DFT results

formula  system  theory  remark  result
aqueous H3PO4 cleavage of the Si-O bond of SiF2-O in a SiF2O(SiH2O)3 ring cluster for SiO2  3 further explicit waters, etchant at 1 mol/L, associative path  r2SCAN-D4/SMD//B3LYP-D4  this method missed its lab check; the change with temperature is unreliable  log10 of the Eyring rate constant per bond (s⁻¹) at 80 °C and 1 M etchant 2.8; log10 of the Eyring rate constant per bond (s⁻¹) at 160 °C and 1 M etchant 2.6
a-In-Zn-O (cation ratio In:Zn = 1:1)  O atom (bonded to 3 In and 1 Zn at 1.95 to 2.22 Å), defect-free, quenched sample 7  r2SCAN  such values missed their lab check; a learned potential made the glass  ¹⁷O quadrupole coupling constant (C_Q) 3.12 MHz; electric-field-gradient (EFG) asymmetry η 0.36
Cu(111) (clean surface)  O atom (bonded to C; O-C 1.14 Å; one of 2 alike) of intact adsorbed Co2(CO)8, coverage 1.14 per nm²  RPBE ΔSCF on r2SCAN+rVV10 geometries  not checked against measurements; at best metastable, as a reacted form is lower; a charge-transfer final state, so the main line may lie higher  ΔE_B(O 1s) + Φ(adsorbate-free surface), relative to the average over 6 O bonded to C in gaseous Co2(CO)8 -1.95 eV
a 2-atom Re cluster on Al(111)  lowest form found, unreacted with the surface  r2SCAN+rVV10  this method missed its lab check; rests on an intact structure that is metastable against reacting with the surface  energy gain per atom on clustering of isolated adatoms (positive if clustering is favourable) 0.94 eV; single-atom removal energy, referenced to an isolated adatom on the surface 1.88 eV; excess energy per atom relative to the bulk metal 2.90 eV; cluster binding energy per atom with respect to atoms in vacuum (> 0 if bound) 5.06 eV